formula & space group & case & method & result \\
\hline
MnNiP & P-62m, no. 189 & - & r2SCAN & pressure derivative of the highest mode frequency 4.2 cm-1/GPa; mode Grüneisen parameter γ(ω$_{max}$) 1.58; smallest Gruneisen parameter of phonon modes at 50 cm-1 and above 1.2; bulk modulus of elasticity 141 GPa \\
molybdomenite (O$_{3}$PbSe) & - & - & r2SCAN & minimum selenium–oxygen bond distance d$_{min}$ 1.69 Å; minimum lead–oxygen bond distance d$_{min}$ 2.49 Å \\
BaIn$_{2}$SnZn & I4mm, no. 107 & - & PBEsol + SOC & ħω_p 3.3 eV; root-mean-square Fermi velocity 0.73 ×10⁶ m/s; Allen–Dynes logarithmically averaged phonon energy 8.8 meV; root-mean-square phonon energy ħω_2 weighted by electron–phonon coupling 11 meV; EPC constant λ × second moment of the phonon energy ⟨ω²⟩ 34 meV²; phonon energy at 50% of the integrated e-ph coupling strength λ 8.9 meV \\
BiF$_{5}$N$_{2}$ & Immm, no. 71 & negative charge carriers (e⁻) & HSE06 + SOC & thermopower S with 1e+18 carriers/cm³ at 900 K -706 μV/K; thermopower S with 1e+19 carriers/cm³ at 900 K -508 μV/K; thermopower S with 1e+20 carriers/cm³ at 900 K -312 μV/K; thermopower S with 1e+21 carriers/cm³ at 900 K -137 μV/K \\